When the (010) surface plane of Co5Ir [Cm] (d_slab = 6.4 Å) is calculated with DFT-HSE06, the work function is 4.37 eV. When a neutral Nb monovacancy (V_Nb) (site 2 of 2) in MoW4Nb3 [P4/mmm] (periodic cell with 32 atoms) is calculated with HSE03, the density of electronic states g(E) within roughly 0.4 eV on either side of the Fermi level is 0.546 states/eV per atom. When CoUO4 [Imma] is calculated with DFT-HSE06, the calculated widest gap in the density of states around E_F is 2.187 eV, the calculated electronic gap between occupied and empty levels is 2.187 eV and the largest atomic spin magnetic moment is 2.516 Bohr magnetons. We ran DFT-HSE06 on the (110) surface of TaIrSi [Pnma] (6.5 Å film) and found that its density of electronic states g(E) within roughly 0.2 eV on either side of the Fermi level is 0.349 states/eV per atom.